First-principles data

PET-OMat-S+D3(BJ) (machine-learned potential) run on HfSnS2Se2 (space group Pm) finished: formation energy from the elements = -0.94 eV atom⁻¹
SevenNet-0 (machine-learned potential) run on Ge4SnSiN8 (space group P1) finished: formation energy from the elements = -0.14 eV atom⁻¹
PET-MAD-S 1.6 (machine-learned potential) run on Ir3Te5Se (space group Cm) finished: formation energy from the elements = -0.35 eV atom⁻¹
PW91 run on CsRbB2C14 (space group Imm2) (remark: doubtful: it includes the strain energy of another functional's geometry) finished: formation energy from the elements = -0.22 eV atom⁻¹
DFT-LDA run on SiGe (space group C2/m) (remark: doubtful: it includes the strain energy of another functional's geometry) finished: formation energy from the elements = 0.02 eV atom⁻¹
LAK run on Al5P2As3 (space group R3m) (remark: doubtful: it includes the strain energy of another functional's geometry) finished: formation energy from the elements = -0.64 eV atom⁻¹
r2SCAN meta-GGA run on Co2NiPt2CuAl6 (space group Pmm2) (remark: doubtful: it includes the strain energy of another functional's geometry) finished: formation energy from the elements = -0.70 eV atom⁻¹
DFT (PBEsol) run on Si2CGe (space group Pmn21) finished: formation energy from the elements = 0.16 eV atom⁻¹
MACE-MPA-0 (machine-learned potential) run on Ge2SbGaTeSe4 (space group P3m1) (remark: doubtful: it includes the strain energy of another functional's geometry) finished: formation energy from the elements = -0.24 eV atom⁻¹
DFT-LDA run on Fe2PBr (space group P4mm), 2D slab, 1-layer (remark: doubtful: it includes the strain energy of another functional's geometry) finished: formation energy from the elements = -0.02 eV atom⁻¹
DFT-LDA run on W2Ta2S3Te5 (space group P3m1) (remark: doubtful: it includes the strain energy of another functional's geometry) finished: formation energy from the elements = -0.43 eV atom⁻¹
PBE+D3(BJ) run on tarbuttite (HZn2PO5) (remark: doubtful: it includes the strain energy of another functional's geometry) finished: formation energy from the elements = -1.77 eV atom⁻¹